At the r2SCAN meta-GGA level, a Ga atom (bonded to 4 O; 3.01 Å from the defect) at an O vacancy (charge 0; the missing O was bonded to 2 In and 2 Zn; nearest metals In at 1.7 Å, Zn at 1.8 Å, In at 2.4 Å, Ga at 3.0 Å and Zn at 3.5 Å) in amorphous InGaZnO4 (remark: such values missed their lab check; a learned potential made the glass; includes a lasting rearrangement of the glass; the sign means little, as η is near 1) shows a quadrupole coupling C_Q of ⁷¹Ga of 7.4 MHz and a field-gradient asymmetry η of 0.91.
According to HSE06 on r2SCAN geometries, a Ga atom (bonded to 4 O at 1.82 to 1.85 Å) in amorphous In-Ga-Zn-O (In:Ga:Zn = 2:2:1) (defect-free quenched configuration #8) (remark: such values missed their lab check; a learned potential made the glass) has a quadrupole coupling C_Q of ⁷¹Ga of 14.2 MHz.
At the LAK on r2SCAN geometries level, a Ga atom (bonded to 4 O; 3.37 Å from the defect) at an O vacancy holding one H (charge +1; as H on metal; the missing O was bonded to 1 Ga and 2 Zn; nearest metals Ga at 1.9 Å, Zn at 2.0 Å, Zn at 2.8 Å, Zn at 3.0 Å and Zn at 3.3 Å) in amorphous In-Ga-Zn-O (In:Ga:Zn = 2:1:1) (remark: such values missed their lab check; a learned potential made the glass) shows a quadrupole coupling C_Q of ⁷¹Ga of 10.3 MHz.
At the HSE06 on r2SCAN geometries level, a Ga atom (bonded to 4 O; 3.87 Å from the defect) at an O vacancy holding one H (charge +1; as H on metal; the missing O was bonded to 1 In and 2 Ga; nearest metals Zn at 2.0 Å, In at 2.3 Å, Ga at 2.7 Å, Ga at 3.1 Å and Ga at 3.4 Å) in amorphous In-Ga-Zn oxide (In:Ga:Zn = 1:4:1) (remark: such values missed their lab check; a learned potential made the glass; includes a lasting rearrangement of the glass) shows a quadrupole coupling C_Q of ⁷¹Ga of 18.2 MHz.
According to r2SCAN meta-GGA, a Ga atom (bonded to 4 O; to 5 O without the defect; 2.90 Å from the defect) at an O vacancy holding one H (charge -1; as H on metal; the missing O was bonded to 1 In and 2 Ga; nearest metals In at 1.6 Å, Ga at 1.7 Å, Ga at 2.0 Å, Zn at 3.4 Å and In at 3.8 Å) in amorphous In-Ga-Zn-O (In:Ga:Zn = 1:2:1) (remark: such values missed their lab check; a learned potential made the glass; metals trap two of the electrons, and in HSE06 such forms are almost never as stable as charge +1) has a quadrupole coupling C_Q of ⁷¹Ga of -22.9 MHz and a field-gradient asymmetry η of 0.27.
According to r2SCAN with semicore states, a Ga atom (bonded to 5 O at 1.85 to 1.97 Å) in amorphous Ga2O3 (defect-free quenched configuration #2) (remark: such values missed their lab check; a learned potential made the glass) has a quadrupole coupling C_Q of ⁷¹Ga of -5.0 MHz.
At the HSE06 on r2SCAN geometries level, a Ga atom (bonded to 4 O; 3.57 Å from the defect) at an O vacancy holding two H (charge +2; as one H on metal and a hydroxyl; the missing O was bonded to 1 Ga and 3 Zn; nearest metals Ga at 1.9 Å, Zn at 1.9 Å, Zn at 2.1 Å, Zn at 2.8 Å and Zn at 3.3 Å) in amorphous Ga-Zn oxide (Ga:Zn = 1:2) (remark: such values missed their lab check; a learned potential made the glass) shows a quadrupole coupling C_Q of ⁷¹Ga of 20.0 MHz.
According to HSE06 on r2SCAN geometries, a Ga atom (bonded to 4 O; 2.86 Å from the defect) at interstitial H (charge -1; as H on metal; nearest metals In at 1.7 Å, Zn at 1.9 Å, Ga at 2.3 Å, Ga at 2.9 Å and In at 3.3 Å) in amorphous In-Ga-Zn oxide (In:Ga:Zn = 1:3:2) (remark: such values missed their lab check; a learned potential made the glass; usually not the lowest form at this charge) has a quadrupole coupling C_Q of ⁷¹Ga of 14.0 MHz.
According to HSE06 on r2SCAN geometries, a Ga atom (bonded to 4 O; 2.74 Å from the defect) at an O vacancy holding one H (charge -1; as H on metal; the missing O was bonded to 1 Ga and 2 Zn; nearest metals Zn at 1.6 Å, Zn at 1.7 Å, Zn at 2.1 Å, Zn at 2.2 Å and Zn at 3.3 Å) in amorphous In-Ga-Zn oxide (In:Ga:Zn = 1:1:4) (remark: such values missed their lab check; a learned potential made the glass; it may ionize in a larger cell; metals trap two of the electrons, and in HSE06 such forms are almost never as stable as charge +1; includes a lasting rearrangement of the glass) has a quadrupole coupling C_Q of ⁷¹Ga of 9.1 MHz.
According to LAK on r2SCAN geometries, a Ga atom (bonded to 4 O; 3.70 Å from the defect) at an O vacancy (charge 0; the missing O was bonded to 2 Ga and 2 Zn; nearest metals Ga at 1.4 Å, Ga at 1.6 Å, Zn at 2.1 Å, Zn at 2.6 Å and Ga at 3.4 Å) in amorphous Ga-Zn oxide (Ga:Zn = 2:1) (remark: such values missed their lab check; a learned potential made the glass) has a quadrupole coupling C_Q of ⁷¹Ga of 30.1 MHz.
According to r2SCAN meta-GGA, a Ga atom (bonded to 5 O at 1.88 to 2.01 Å) (the higher in coupling of 2 such) in a-Ga-Zn-O (cation ratio Ga:Zn = 5:1) (defect-free quenched configuration #1) (remark: such values missed their lab check; a learned potential made the glass) has a quadrupole coupling C_Q of ⁷¹Ga of 21.1 MHz and a field-gradient asymmetry η of 0.24.